With r²SCAN+rVV10, we obtain for ZrO2:Sc (6.25 cat%) in the monoclinic P21/c phase with compensating V_O on 1.56% of sites (polar-phase (001) in-plane lattice, ε_∥ = +1%, this phase in its lowest-energy epitaxial orientation, single quasirandom Zr30Sc2O63 supercell) a mean Sc charge state from Bader partitioning, positive for electron loss of 2.11 e, a mean Zr charge state from Bader partitioning, positive for electron loss of 2.68 e and a mean O charge state from Bader partitioning, positive for electron loss of -1.34 e. With r²SCAN+rVV10, we obtain for tetragonal (P42/nmc) HfO2 with Sc on 6.25% of the cation sites and compensating vacancies on 1.56% of the O sites (clamped to the polar phase's (001) plane at -1% biaxial strain, in its own lowest orientation, one quasi-random Hf30Sc2O63 cell) a mean Sc charge state from Bader partitioning, positive for electron loss of 2.13 e, a mean Hf charge state from Bader partitioning, positive for electron loss of 2.73 e and a mean O charge state from Bader partitioning, positive for electron loss of -1.37 e. Calculations on antipolar orthorhombic (Pbca) Hf0.5Zr0.5O2 doped with 6.25 cat.% Sc, charge-compensated by oxygen vacancies on 1.56% of the O sites (polar-phase (111) in-plane lattice, ε_∥ = +3%, this phase in its lowest-energy epitaxial orientation, single quasirandom Hf15Zr15Sc2O63 supercell) with r²SCAN+rVV10 yield a mean Sc charge state from Bader partitioning, positive for electron loss of 2.12 e, a mean Hf charge state from Bader partitioning, positive for electron loss of 2.73 e, a mean Zr charge state from Bader partitioning, positive for electron loss of 2.69 e and a mean O charge state from Bader partitioning, positive for electron loss of -1.36 e.